DFT results

Crystal; System; Method; Remark; Base-10 logarithm of the desorption rate constant in s⁻¹ at 200 °C; Base-10 logarithm of the desorption rate constant in s⁻¹ at 300 °C; Base-10 logarithm of the desorption rate constant in s⁻¹ at 400 °C
Mo2N(001) slab (β phase, Mo/N termination) with Mo(CO)6 adsorbed; -; detailed balance with unit sticking on optB88-vdW//rev-vdW-DF2; the same calculation in rev-vdW-DF2 missed its lab check on binding energies; -17.2; -10.8; -6.3
CpH adsorbed on Ni/Si-terminated NiSi(010) (axes b < a < c); -; detailed balance with unit sticking on optB88-vdW//rev-vdW-DF2; the same calculation in rev-vdW-DF2 missed its lab check on binding energies; -4.3; -0.3; 2.5
Zn(C2H5)2* on Mo(110); -; detailed balance with unit sticking on rev-vdW-DF2; "this method missed its lab check on binding energies; some starts fell apart, so it may be short-lived"; -1.0; 2.0; 4.2
CH3CH(CH3)CH2CH(CH3)CH3* on Ru(10-15); -; detailed balance with unit sticking on optB88-vdW//rev-vdW-DF2; the same calculation in rev-vdW-DF2 missed its lab check on binding energies; 5.3; 7.3; 8.7
SiH2I2(ads) on TiSi2(021) (C49 structure, Si termination, a < c < b); -; detailed balance with unit sticking on r2SCAN+rVV10//rev-vdW-DF2; the same calculation in rev-vdW-DF2 missed its lab check on binding energies; 12.2; 12.9; 13.4
CH3I on Al/Ir-terminated IrAl(110); -; detailed balance with unit sticking on r2SCAN+rVV10//rev-vdW-DF2; the same calculation in rev-vdW-DF2 missed its lab check on binding energies; 4.4; 6.2; 7.5
Al(MeCp)I2 adsorbed on Al/Sc-terminated Al3Sc(111); -; detailed balance with unit sticking on RPBE//rev-vdW-DF2; the same calculation in rev-vdW-DF2 missed its lab check on binding energies; 9.4; 10.8; 11.7
CF3CHO adsorbed on Rh(211); -; detailed balance with unit sticking on r2SCAN+rVV10//rev-vdW-DF2; "the same calculation in rev-vdW-DF2 missed its lab check on binding energies; the slab's lower magnetic state isn't used"; -1.7; 1.6; 3.9
Co(iPr-amd)2 adsorbed on Co/Si-terminated CoSi2(110); iPr-amd: N,N'-diisopropylacetamidinate; detailed balance with unit sticking on optB88-vdW//rev-vdW-DF2; the same calculation in rev-vdW-DF2 missed its lab check on binding energies; -7.4; -2.1; 1.5
CH3N(CH3)CHO* on Cu(111); -; detailed balance with unit sticking on r2SCAN+rVV10//rev-vdW-DF2; the same calculation in rev-vdW-DF2 missed its lab check on binding energies; 7.9; 9.3; 10.3
adsorbed CH3Cl on Si-terminated TaSi2(10-12); -; detailed balance with unit sticking on rev-vdW-DF2; this method missed its lab check on binding energies; 12.3; 12.7; 13.0
SiBr2(CH3)2 adsorbed on W(110); -; detailed balance with unit sticking on rev-vdW-DF2; this method missed its lab check on binding energies; 7.6; 9.1; 10.2
Al(iPr-amd)Cl2* on the mixed Al/Co termination of CoAl(110); iPr-amd: N,N'-diisopropylacetamidinate; detailed balance with unit sticking on r2SCAN+rVV10//rev-vdW-DF2; "the same calculation in rev-vdW-DF2 missed its lab check on binding energies; the program warned about an electronic state; the slab's lower magnetic state isn't used"; -0.1; 3.5; 6.0
CH2NH on the γ-TiAl(110) surface terminated by Al; -; detailed balance with unit sticking on rev-vdW-DF2; this method missed its lab check on binding energies; 0.9; 3.9; 5.9
Al(CH3CH(CH2)CH3)3 adsorbed on Al-terminated RuAl(100); -; detailed balance with unit sticking on rev-vdW-DF2; this method missed its lab check on binding energies; 3.5; 6.3; 8.2
adsorbed TiI4 on Al-terminated Al3Ti(110); -; detailed balance with unit sticking on r2SCAN+rVV10//rev-vdW-DF2; "the same calculation in rev-vdW-DF2 missed its lab check on binding energies; may include the slab's own magnetism"; -10.1; -5.4; -2.0